Simulation summary

scandium indium nitride (Sc₂InN) (space group P6₃/mmc) was studied in r2SCAN meta-GGA, where its theoretical E_gap equals 0.00 eV. sodium beryllium scandium telluride (NaBeScTe₃) (space group Cmcm) was studied in r2SCAN + SOC, where its SOC-induced valence-band spin splitting equals 0.00 meV, its VB spin-splitting coefficient α equals 0.00 eV Å, its magnitude of the conduction-band spin splitting equals 0.00 meV and its spin-splitting coefficient α for conduction electrons equals 0.00 eV Å.